{"formula": "MoCoSi (001) surface", "sg": "Pnma, no. 62", "case": "film thickness 10.4 Å", "xc": "DFT (PBE)", "nearest-neighbor distance averaged over all atoms [Å]": 2.355, "vertical distance between the film's topmost and bottommost nuclei [Å]": 9.030, "minimum interatomic distance [Å]": 2.247}
{"formula": "CrF3", "sg": "R-3c", "case": "(10-10) surface, 4.3 Å film", "xc": "DFT (PBEsol)", "nearest-neighbor distance averaged over all atoms [Å]": 1.853, "vertical distance between the film's topmost and bottommost nuclei [Å]": 3.970, "minimum interatomic distance [Å]": 1.741}
{"formula": "TaNiAl2 (100) surface", "sg": "I-4m2, no. 119", "case": "film thickness 5.6 Å", "xc": "DFT-LDA", "nearest-neighbor distance averaged over all atoms [Å]": 2.566, "vertical distance between the film's topmost and bottommost nuclei [Å]": 3.984, "minimum interatomic distance [Å]": 2.496}
{"formula": "InGa2Al2P5", "sg": "Imm2", "case": "(100) surface, 7.8 Å film", "xc": "DFT-LDA", "nearest-neighbor distance averaged over all atoms [Å]": 2.342, "vertical distance between the film's topmost and bottommost nuclei [Å]": 6.699, "minimum interatomic distance [Å]": 2.302}
{"formula": "FeCoB2 (010) surface", "sg": "Pmc21, no. 26", "case": "film thickness 7.8 Å", "xc": "DFT (PBEsol)", "nearest-neighbor distance averaged over all atoms [Å]": 1.912, "vertical distance between the film's topmost and bottommost nuclei [Å]": 6.774, "minimum interatomic distance [Å]": 1.700}
{"formula": "CdZnTe2", "sg": "R3m", "case": "(11-20) surface, 4.5 Å film", "xc": "DFT (PBE)", "nearest-neighbor distance averaged over all atoms [Å]": 2.653, "vertical distance between the film's topmost and bottommost nuclei [Å]": 2.948, "minimum interatomic distance [Å]": 2.597}
{"formula": "FeCoPt (11-20) surface", "sg": "P3m1, no. 156", "case": "film thickness 5.3 Å", "xc": "DFT (PBEsol)", "nearest-neighbor distance averaged over all atoms [Å]": 2.379, "vertical distance between the film's topmost and bottommost nuclei [Å]": 3.998, "minimum interatomic distance [Å]": 2.289}
{"formula": "pyrite-type PdSe2 (100) surface", "case": "film thickness 15.8 Å", "xc": "DFT (PBEsol)", "nearest-neighbor distance averaged over all atoms [Å]": 2.465, "vertical distance between the film's topmost and bottommost nuclei [Å]": 13.91, "minimum interatomic distance [Å]": 2.404}
{"formula": "PtCoOSe (11-20) surface", "sg": "R3m, no. 160", "case": "film thickness 6.3 Å", "xc": "DFT (PBE)", "nearest-neighbor distance averaged over all atoms [Å]": 1.997, "vertical distance between the film's topmost and bottommost nuclei [Å]": 5.213, "minimum interatomic distance [Å]": 1.805}
{"formula": "TiNbGe4 (110) surface", "sg": "F222, no. 22", "case": "film thickness 6.5 Å", "xc": "r2SCAN meta-GGA", "nearest-neighbor distance averaged over all atoms [Å]": 2.539, "vertical distance between the film's topmost and bottommost nuclei [Å]": 6.220, "minimum interatomic distance [Å]": 2.488}
{"formula": "alpha-LiFeO2-type LiInO2 (001) surface", "case": "film thickness 4.8 Å", "xc": "DFT (PBE)", "nearest-neighbor distance averaged over all atoms [Å]": 2.166, "vertical distance between the film's topmost and bottommost nuclei [Å]": 2.431, "minimum interatomic distance [Å]": 2.149}
{"formula": "RuIr (11-20) surface", "sg": "P-6m2, no. 187", "case": "film thickness 8.1 Å", "xc": "DFT (PBEsol)", "nearest-neighbor distance averaged over all atoms [Å]": 2.567, "vertical distance between the film's topmost and bottommost nuclei [Å]": 6.522, "minimum interatomic distance [Å]": 2.567}
{"formula": "ilmenite CdSnO3", "sg": "R-3", "case": "(0001) surface, 10.0 Å film", "xc": "DFT (PBEsol)", "nearest-neighbor distance averaged over all atoms [Å]": 2.085, "vertical distance between the film's topmost and bottommost nuclei [Å]": 7.943, "minimum interatomic distance [Å]": 2.040}
{"formula": "NiPt", "sg": "P-6m2", "case": "(11-20) surface, 6.7 Å film", "xc": "DFT (PBEsol)", "nearest-neighbor distance averaged over all atoms [Å]": 2.469, "vertical distance between the film's topmost and bottommost nuclei [Å]": 5.229, "minimum interatomic distance [Å]": 2.385}
{"formula": "L12 TiZn3", "sg": "Pm-3m", "case": "(111) surface, 4.5 Å film", "xc": "DFT (PBEsol)", "nearest-neighbor distance averaged over all atoms [Å]": 2.568, "vertical distance between the film's topmost and bottommost nuclei [Å]": 2.624, "minimum interatomic distance [Å]": 2.566}
{"formula": "CdGeBrCl5", "case": "2D form", "xc": "DFT (PBEsol)", "nearest-neighbor distance averaged over all atoms [Å]": 2.372, "distance between the outermost atomic planes [Å]": 2.893, "cell parameter a [Å]": 6.337, "cell length b [Å]": 6.394, "average nearest-neighbor distance around Br (CN = 2) [Å]": 2.593, "average nearest-neighbor distance around Cl (CN = 2) [Å]": 2.466}